DFT-HSE06 gives Nb₂MoRu₄Ag [P4/mmm] a density of states N(E) averaged over approximately E_F ± 0.4 eV of 0.539 states/eV per atom.
r²SCAN+D3(BJ) gives a substitutional As impurity at the S site (next to 3 W) in TaWS₂Se₂ [R3m] (with 12.5% arsenic) (remark: doubtful: the cells may differ in a second way, such as a distortion that only some of them made, so their differences needn't come from the stated change) a density of states N(E) averaged over approximately E_F ± 0.4 eV of 0.446 states/eV per atom.
MS-B86bl predicts that a neutral Ir vacancy in MgFeIr₂ [P4/mmm] (32-atom supercell) has a density of states N(E) averaged over approximately E_F ± 0.4 eV of 0.751 states/eV per atom, a cell spin magnetic moment of 0.002 μB and a largest local magnetic moment (spin contribution) of 2.624 μB.
DFT-PBEsol predicts that a substitutional Ti impurity at the Nb site in ordered Ta₀.₇₅Nb₀.₂₅W [Pmmm] (on 1 of 4 sublattice sites) has a density of states N(E) averaged over approximately E_F ± 0.4 eV of 0.782 states/eV per atom.
DFT-r2SCAN predicts that antiperovskite Sc₃InN has a density of states N(E) averaged over approximately E_F ± 0.4 eV of 0.455 states/eV per atom.
DFT-r2SCAN gives a sheet of americium oxybromide (remark: doubtful) a density of states N(E) averaged over approximately E_F ± 0.4 eV of 0.821 states/eV per atom and a spin polarization near E_F of 100 %.
r²SCAN-L gives a neutral Mo-on-Ti antisite defect in TiMoCN [P6₃mc] (32-atom supercell) a density of states N(E) averaged over approximately E_F ± 0.4 eV of 0.518 states/eV per atom, a spin polarization near E_F of -5.09 %, a cell spin magnetic moment of 5.777 μB and a largest local magnetic moment (spin contribution) of 0.567 μB.
DFT-r2SCAN gives CdSn₄Te₅ [I4/m] (remark: doubtful) a density of states N(E) averaged over approximately E_F ± 0.4 eV of 0.132 states/eV per atom.